SevenNet-l3i5 (machine-learned potential) run on ScAl3N4 (space group P3m1), -3% biaxial strain parallel to (0001), zero out-of-plane strain finished: strain energy per atom = 29.26 meV atom⁻¹, mean in-plane stress σ∥ (positive = tensile) = -14.21 GPa
rSCAN run on Ga4B2As3Sb3 (space group P3m1), +1.5% biaxial strain in the (0001) plane, other dimensions held finished: strain energy per atom = 4.994 meV atom⁻¹, mean in-plane stress σ∥ (positive = tensile) = 2.252 GPa
LDA run on CsKPdGe2 (space group P-6m2), (10-10) biaxial strain, ε = +2% finished: strain energy per atom = 8.035 meV atom⁻¹, mean in-plane stress σ∥ (positive = tensile) = 1.678 GPa
PBEsol run on LiHfIrGe (space group F-43m), shear strain of +1.5% between the [001] and [110] directions finished: strain energy per atom = 1.138 meV atom⁻¹, shear stress component = 1.639 GPa
r2SCAN run on YSc2AlN4 (space group Cmmm), (010) biaxial strain, ε = +3.6% finished: strain energy per atom = 26.70 meV atom⁻¹, mean in-plane stress σ∥ (positive = tensile) = 9.578 GPa
MACE-MPA-0 (machine-learned potential) run on Mg2Zn2S3Te (space group Amm2), -3.6% strain applied along the [010] axis finished: strain energy per atom = 6.085 meV atom⁻¹, σ (uniaxial, tension positive) = -2.316 GPa
GFN1-xTB (tight binding) run on SnSi3 (space group P3m1), -1% strain applied along the [0001] axis finished: strain energy per atom = 0.965 meV atom⁻¹, σ (uniaxial, tension positive) = -1.317 GPa
r2SCAN run on pseudowollastonite-type strontium metasilicate, +1.6% biaxial strain parallel to (100), zero out-of-plane strain finished: strain energy per atom = 4.544 meV atom⁻¹, mean in-plane stress σ∥ (positive = tensile) = 2.931 GPa
rVV10 run on sodium tin tribromide (space group Cmc21), +1.5% biaxial strain parallel to (010), zero out-of-plane strain finished: strain energy per atom = 1.594 meV atom⁻¹, mean in-plane stress σ∥ (positive = tensile) = 0.509 GPa
HSE06 run on NbRu2Al (space group Fm-3m), +1.5% biaxial strain in the (001) plane finished: strain energy per atom = 10.35 meV atom⁻¹, mean in-plane stress σ∥ (positive = tensile) = 7.546 GPa
HSE06 run on Mg4Mn4Si3Ge (space group I4mm), +1.5% uniaxial strain along [110], other dimensions held (remark: not the ground state; doubtful) finished: strain energy per atom = 1.413 meV atom⁻¹, σ (uniaxial, tension positive) = 1.599 GPa
r2SCAN run on caesium nitrate (space group Pmmn), (100) biaxial strain, ε = -1% finished: strain energy per atom = 0.630 meV atom⁻¹, mean in-plane stress σ∥ (positive = tensile) = -0.585 GPa
SevenNet-0 (machine-learned potential) run on MnRh2Al3 (space group P4/mmm), (001) biaxial strain, ε = -0.75% finished: strain energy per atom = 0.570 meV atom⁻¹, mean in-plane stress σ∥ (positive = tensile) = -0.869 GPa
LDA run on RbGaH4 (space group F-43m), +1% biaxial strain parallel to (111), zero out-of-plane strain finished: strain energy per atom = 0.330 meV atom⁻¹, mean in-plane stress σ∥ (positive = tensile) = 0.324 GPa
PBEsol run on delafossite copper(I) gallium oxide, (10-10) biaxial strain, ε = -0.5% finished: strain energy per atom = 0.691 meV atom⁻¹, mean in-plane stress σ∥ (positive = tensile) = -2.048 GPa
PBEsol run on Be5Pt (space group F-43m), shear strain of +2.25% between the [001] and [110] directions finished: strain energy per atom = 2.274 meV atom⁻¹, shear stress component = 3.705 GPa